Simulation summary

- Ir(hfac)(CO)2 adsorbed on Ir(211) precovered with 2.2 B per nm², 1.82 nm² cell, hfac: hexafluoroacetylacetonate: r2SCAN+rVV10//rev-vdW-DF2 (remark: the same calculation in rev-vdW-DF2 missed its lab check on clean surfaces) adsorption energy (negative if bound) -3.90 eV
- wurtzite GaN, defect pair of Cd replacing Ga and Fe replacing Ga, charge -1, spin 5/2, about Cs symmetry, nucleus: Ga with 4 N at 1.94 to 1.95 Å, 3.17 Å from the atom with the most spin, mean of 2 alike, the lower in isotropic coupling's size of 2 such: DD-PBE0 on HSE06 geometries quadrupole coupling eQVzz/h of ⁶⁹Ga 2.51 MHz, net spin on the atom (in its Voronoi cell) 0.008 electrons
- surface reaction SiHCl3* → SiCl3* + H* on the silicon-terminated (111) face of C54-phase TiSi2 at an initial CH3CH(CH3)O coverage of 4.4 per nm², 1.36 nm² cell: r2SCAN+rVV10//rev-vdW-DF2 (remark: the same calculation in rev-vdW-DF2 missed its lab check on clean surfaces' barriers; the surface itself rearranges; the layer rearranges into a lower form than its reference; the layer has a lower arrangement that the search missed; the barrier may be too high, as the path starts above the reactants' lowest state; counts from the reactant's rearranged layer; the top may be too high, as its layer is in a higher form than the reactant's; the search may have missed a lower arrangement of the layer; the barrier may be too low, as DFT didn't follow the whole path) activation barrier from the adsorbed reactant 1.79 eV
- anatase TiO2 (I41/amd) with Zr/(Zr+Ti) = 3.12% (9.1×10²⁰ cm⁻³), periodic array of neutral dopants, at the undoped r2SCAN lattice, no spin-orbit coupling: LAK on r2SCAN geometries (remark: not checked against measurements) dopant scattering potential for electrons (rms matrix element times cell volume, between states 0.66 Å⁻¹ apart and 0.12 eV from the band edge) 36 eV Å³